Computed values

We ran r2SCAN on a N substitutional on Sb in zincblende gallium antimonide (charge state q = 0) and found that its interatomic separation r(N-Ga) for the 4 Ga atoms closest to N is 2.09 Å and its N–Ga stretching force constant for the 4 nearest Ga neighbors is 3.2 eV/Å².